Simulation summary

Calculations on the reaction SiC5H14N* → SiC4H12N* + CH* + H* at a full inhibitor layer of (dimethylamino)trimethylsilane (bound by SiMe3(NMe2) → SiC5H14N* + ½ H2; 1.9 per nm²) on bare Ir(111) (1.59 nm² cell) with transition-state theory on rev-vdW-DF2//r²SCAN+rVV10 (remark: r2SCAN+rVV10 missed its lab check on layers' densities and losses; faster ways of decomposing weren't searched; other bonds change too; the product can fall back, so it assumes a further step that takes 1 s; the products may lie far above their lowest places; with estimated vibrations) yield a log10 of the net rate per site in s⁻¹ at 150 °C, ignoring competing reactions of 8.0, a log10 of the net rate per site in s⁻¹ at 250 °C, ignoring competing reactions of 8.9, a log10 of the net rate per site in s⁻¹ at 350 °C, ignoring competing reactions of 8.4 and a log10 of the net rate per site in s⁻¹ at 450 °C, ignoring competing reactions of 7.2.

With optB88-vdW//r²SCAN+rVV10, we obtain for the reaction Hf(MeCp)2Me(OMe) → Hf(MeCp)2(OMe)* + Me* (Hf(MeCp)2Me(OMe) = methoxo(methyl)bis(methylcyclopentadienyl)hafnium) on amorphous HfO2 with 6.7 F per nm² (1.19 nm² cell) (remark: r2SCAN+rVV10 missed its lab check on barriers; a lower path may exist; crowded by its periodic images; one patch of a glass that a learned potential made; the slab has a lower form) a reaction barrier from the adsorbed state of 1.00 eV and an apparent activation energy relative to the separated reactants of -1.02 eV.

Calculations on the reaction [C6H13S]* + MoO2Cl2 → Cl* + [C6H13S]MoO2Cl* at a full inhibitor layer of hexanethiol (bound by HexSH → C6H13S* + ½ H2; 5.9 per nm²) on Mo (110), bare (1.54 nm² cell, gas at 10 Pa) with transition-state theory on optB88-vdW//r²SCAN+rVV10 (remark: not checked against measurements; from a constrained structure, not a true saddle; other bonds change too; the top may be a constrained point on the way into the layer; with estimated vibrations) yield a log10 of the surface reaction rate constant relative to the adsorbed state, k in s⁻¹, T = 400 °C of -7.7.

With transition-state theory on rev-vdW-DF2//r²SCAN+rVV10, we obtain for AsH3 adsorbed on Ge(100)-(2×1), with one H on each dimer atom (1.28 nm² cell, gas at 10 Pa) (remark: not checked against measurements) a log10 of the equilibrium fractional coverage of the molecular (non-dissociated) precursor state at 250 °C, ignoring its reactions of -9.3.

With HSE06-D3(BJ)//r²SCAN+rVV10, we obtain for the reaction O-H* + MoO2Cl2 → O-MoO2Cl* + HCl at a full inhibitor layer of octylphosphonic acid (bound by OctPO3H2 + OH* → PC8H18O3* + H2O; 4.1 per nm²), less one molecule per cell, on amorphous SiO2 surface with an OH density of 4.1 nm⁻² (1.45 nm² cell) (remark: not checked against measurements; one patch of a glass that a learned potential made; the reference layer relaxed to a lower form; the slab has a lower form) a reaction energy from the separated reactants to the adsorbed products of -0.42 eV.

With transition-state theory on optB88-vdW//r²SCAN+rVV10, we obtain for the reaction Mo(PhEt)* + H2 → MoH(PhEt·H)* on amorphous WO3 with 4.1 OH per nm² (a model of tungsten's native oxide), carrying the product of Mo(PhEt)2 → Mo(PhEt)* + PhEt (1.46 nm² cell, gas at 10 Pa) (remark: not checked against measurements; a higher saddle may lie on the way; a lower path may exist; one patch of a glass that a learned potential made; the precursor's own reaction is doubtful; with estimated vibrations) a log10 of the surface reaction rate constant relative to the adsorbed state, k in s⁻¹, T = 250 °C of 6.9.

With optB88-vdW//r²SCAN+rVV10, we obtain for the reaction C2F3O* + H2 → C2HF3O + H* at a full inhibitor layer of CF3COOH (bound by CF3COOH → C2OF3* + O* + ½ H2; 3.4 per nm²) on W (110), bare (1.48 nm² cell) (remark: r2SCAN+rVV10 missed its lab check on layers' densities and losses) a reaction barrier from the adsorbed state of 0.09 eV, an apparent activation energy relative to the separated reactants of 0.11 eV, a largest barrier from a minimum on the path itself of 1.06 eV, a reaction energy from the separated reactants to the adsorbed products of -0.34 eV, a reaction energy from the separated reactants to the separated products of 1.66 eV and a product desorption energy of 2.00 eV.

With transition-state theory on rev-vdW-DF2//r²SCAN+rVV10, we obtain for tricarbonyl(trimethylenemethane)ruthenium adsorbed on a full inhibitor layer of aniline (bound by aniline → C6H6N* + ½ H2; 3.7 per nm²), less one molecule per cell, on bare Cu(110) (1.08 nm² cell, gas at 10 Pa) (remark: not checked against measurements; with estimated vibrations) a log10 of the equilibrium fractional coverage of the molecular (non-dissociated) precursor state at 250 °C, ignoring its reactions of -9.2.

Calculations on the reaction [C4H12O3Si]* + Ru(tmm)(CO)3 → [C4H12O3Si]Ru(tmm)(CO)2* + CO (Ru(tmm)(CO)3 = tricarbonyl(trimethylenemethane)ruthenium) at a full inhibitor layer of butyltrihydroxysilane (bound by Si(nBu)(OH)3 → SiC4H11O3* + ½ H2; 5.1 per nm²) on Ru (0001), bare (1.57 nm² cell, gas at 10 Pa) with transition-state theory on rev-vdW-DF2//r²SCAN+rVV10 (remark: not checked against measurements; from a constrained structure, not a true saddle; the final products' energy is unknown; with estimated vibrations) yield a log10 of the net rate per site in s⁻¹ at 150 °C, ignoring competing reactions of -56.2, a log10 of the net rate per site in s⁻¹ at 250 °C, ignoring competing reactions of -45.7 and a log10 of the net rate per site in s⁻¹ at 350 °C, ignoring competing reactions of -38.6.

With transition-state theory on rev-vdW-DF2//r²SCAN+rVV10, we obtain for the reaction C4H12NSi* → CH3* + C3H9NSi* at a full inhibitor layer of bis(dimethylamino)dimethylsilane (bound by SiMe2(NMe2)2 → SiC4H12N* + C2H6N*; 1.3 per nm²) on bare C54-TiSi2(001) (1.57 nm² cell) (remark: r2SCAN+rVV10 missed its lab check on layers' densities and losses; the products may lie far above their lowest places; the slab has a lower form; with estimated vibrations) a log kb (base 10, backward reaction, s⁻¹) at 250 °C of 8.4.

Calculations on the reaction O-H* + Ru(PhEt)(Et-chd) → O-Ru(PhEt)(Et-chd·H)* (Ru(PhEt)(Et-chd) = (1-ethyl-1,4-cyclohexadiene)(ethylbenzene)ruthenium) on Mo native oxide, modeled as a-MoO3 with 4.1 OH/nm² (1.46 nm² cell, gas at 10 Pa) with transition-state theory on r²SCAN+rVV10 (remark: this method missed its lab check on sticking probabilities; a lower path may exist; an upper limit; from a constrained structure, not a true saddle; one patch of a glass that a learned potential made; with estimated vibrations) yield a log10 of the forward prefactor in s⁻¹ at 250 °C, with the adsorbed state as the initial state of 12.6 and a log10 of the surface reaction rate constant relative to the adsorbed state, k in s⁻¹, T = 250 °C of -7.0.

Calculations on the reaction [C4H9O3P]H* + Hf(NMe2)4 → [C4H9O3P]Hf(NMe2)3* + HNMe2 (Hf(NMe2)4 = tetrakis(dimethylamido)hafnium) at a full inhibitor layer of butylphosphonic acid (bound by BuPO3H2 → PC4H10O3* + H*; 2.8 per nm²) on Co native oxide surface model: wurtzite CoO(0001), 5.7 OH/nm², all bridging (1.40 nm² cell, gas at 10 Pa) with transition-state theory on HSE06-D3(BJ)//r²SCAN+rVV10 (remark: not checked against measurements; a chelated product may be lower; a surface atom is drawn up, over an unknown barrier; an upper limit; with estimated vibrations) yield a log10 of the net rate per site in s⁻¹ at 150 °C, ignoring competing reactions of 4.1, a log10 of the net rate per site in s⁻¹ at 250 °C, ignoring competing reactions of 4.1 and a log10 of the net rate per site in s⁻¹ at 350 °C, ignoring competing reactions of 4.0.

Calculations on the reaction Ru(EtCp)2 → C14H17Ru* + H* (by C-H scission; Ru(EtCp)2 = bis(ethylcyclopentadienyl)ruthenium) at a full inhibitor layer of butanethiol (bound by BuSH → C4H9S* + ½ H2; 7.0 per nm²), less one molecule per cell, on Rh (111), bare (0.99 nm² cell) with rev-vdW-DF2//r²SCAN+rVV10 (remark: not checked against measurements; a higher saddle may lie on the way; its electronic state is in doubt; r2SCAN+rVV10's magnetism here may be an artefact; the reference layer relaxed to a lower form) yield an apparent activation energy relative to the separated reactants of 3.35 eV, a reaction barrier from the adsorbed state of 3.98 eV and an increase in TS energy caused by the inhibitor, relative to the uninhibited surface, each at its best site of 4.78 eV.

Calculations on the reaction [C6H4N3]* + Mo(CO)6 → [C6H4N3]Mo(CO)5* + CO at a full inhibitor layer of benzotriazole (bound by benzotriazole → C6H4N3* + ½ H2; 5.0 per nm²) on pristine TiN(100) (1.78 nm² cell, gas at 10 Pa) with transition-state theory on optB88-vdW//r²SCAN+rVV10 (remark: not checked against measurements; from a constrained structure, not a true saddle; the final products' energy is unknown; with estimated vibrations) yield a log10 of the net rate per site in s⁻¹ at 150 °C, ignoring competing reactions of -75.3, a log10 of the net rate per site in s⁻¹ at 250 °C, ignoring competing reactions of -61.3 and a log10 of the net rate per site in s⁻¹ at 350 °C, ignoring competing reactions of -51.7.

Calculations on the reaction HfCpCl3 → C5H4Cl3Hf* + H* (by C-H scission, on the surface's metal atoms; HfCpCl3 = trichloro(cyclopentadienyl)hafnium) on bare c-TaN(100) (distorted) (1.54 nm² cell) with rev-vdW-DF2//r²SCAN+rVV10 (remark: not checked against measurements; a structure isn't fully relaxed; its electronic state is in doubt; the ideal slab's distortion is peculiar to this cell) yield a reaction energy from the separated reactants to the adsorbed products of -3.48 eV.

With transition-state theory on optB88-vdW//r²SCAN+rVV10, we obtain for the reaction Hf(NMe2)4 → Hf(NMe2)3* + NMe2* (Hf(NMe2)4 = tetrakis(dimethylamido)hafnium) at a full inhibitor layer of butanal (bound by butanal → C4H7O* + ½ H2; 6.1 per nm²), less one molecule per cell, on Co (0001), bare (1.47 nm² cell, gas at 10 Pa) (remark: not checked against measurements; a structure isn't fully relaxed; from a constrained structure, not a true saddle; the reference layer relaxed to a lower form; with estimated vibrations) a log10 of the surface reaction rate constant relative to the adsorbed state, k in s⁻¹, T = 250 °C of -27.2.

Calculations on HfCl4 adsorbed on a full inhibitor layer of trimethoxy(propyl)silane (bound by Si(nPr)(OMe)3 → SiC6H15O3* + ½ H2; 1.8 per nm²) on Pt (111), bare (1.67 nm² cell, gas at 10 Pa) with transition-state theory on rev-vdW-DF2//r²SCAN+rVV10 (remark: not checked against measurements; with estimated vibrations) yield a log10 of the equilibrium fractional coverage of the molecular (non-dissociated) precursor state at 250 °C, ignoring its reactions of -2.8.

With transition-state theory on ωB97M-V//r²SCAN+rVV10, we obtain for the reaction O-H* + ZnEt2 → O-ZnEt* + C2H6 (ZnEt2 = diethylzinc) at a full inhibitor layer of (dimethylamino)trimethylsilane (bound by SiMe3(NMe2) + H* → SiC3H9* + C2H7N; 2.7 per nm²), less one molecule per cell, on amorphous Al2O3 surface with an OH density of 7.2 nm⁻² (1.11 nm² cell, gas at 10 Pa) (remark: not checked against measurements; one patch of a glass that a learned potential made; the slab has a lower form; with estimated vibrations) a log10 of the net rate per site in s⁻¹ at 150 °C, ignoring competing reactions of 4.4, a log10 of the net rate per site in s⁻¹ at 250 °C, ignoring competing reactions of 4.3 and a log10 of the net rate per site in s⁻¹ at 350 °C, ignoring competing reactions of 4.0.

Calculations on (1-ethyl-1,4-cyclohexadiene)(ethylbenzene)ruthenium adsorbed on amorphous Si3N4 with F and NH surface densities of 4.3 and 4.3 nm⁻², respectively (1.16 nm² cell) with r²SCAN+rVV10 (remark: crowded by its periodic images; one patch of a glass that a learned potential made; the slab has a lower form) yield a supercell dipole moment change due to adsorption, positive when the positive end points to the vacuum of 0.06 e Å, a ΔE_ZPE of adsorption of 0.03 eV and an adsorption entropy ΔS_ads at 250 °C and 1 bar, harmonic approximation of -200 J/(mol K).

Calculations on HfCl4 adsorbed on a full inhibitor layer of butanethiol (bound by BuSH + OH* → C4H9S* + H2O; 5.8 per nm²), less one molecule per cell, on hydroxylated hexagonal La2O3(0001) slab with a surface OH concentration of 10.0 nm⁻² (1.20 nm² cell, gas at 10 Pa) with transition-state theory on r²SCAN+rVV10 (remark: not checked against measurements; the slab has a lower form; the surface has many forms, and lower ones may exist; with estimated vibrations) yield a log10 of the equilibrium fractional coverage of the molecular (non-dissociated) precursor state at 250 °C, ignoring its reactions of -8.1.

Calculations on H2 adsorbed on Si(100)-(2×1), with one H on each dimer atom, carrying the product of Si-H* + MoO2Cl2 → Si-MoO2Cl* + HCl (with one of its O inserted into a bond of the surface) (1.18 nm² cell, gas at 10 Pa) with transition-state theory on optB88-vdW//r²SCAN+rVV10 (remark: not checked against measurements; a structure isn't fully relaxed; the precursor's own reaction is doubtful) yield a log10 of the equilibrium fractional coverage of the molecular (non-dissociated) precursor state at 250 °C, ignoring its reactions of -9.7.

Calculations on the reaction O-H* + Mo(PhEt)2 → O-Mo(PhEt)(PhEt·H)* (Mo(PhEt)2 = bis(ethylbenzene)molybdenum) on amorphous Si2N2O with 1.7 NH2, 3.4 OH and 3.4 NH per nm² (1.18 nm² cell, gas at 10 Pa) with transition-state theory on rev-vdW-DF2//r²SCAN+rVV10 (remark: this method missed its lab check on sticking probabilities; a higher saddle may lie on the way; a lower path may exist; an unconfirmed saddle; from a constrained structure, not a true saddle; its edge-sharing tetrahedra may be unusually reactive; one patch of a glass that a learned potential made; the slab has a lower form) yield an Arrhenius activation energy for reaction from the adsorbed state (250 °C) of 1.27 eV, a log10 of the surface reaction rate constant relative to the adsorbed state, k in s⁻¹, T = 250 °C of -0.4, a log kb (base 10, backward reaction, s⁻¹) at 250 °C of 7.7 and a log10 of the forward turnover frequency in s⁻¹ at 250 °C, neglecting the reverse reaction of -7.7.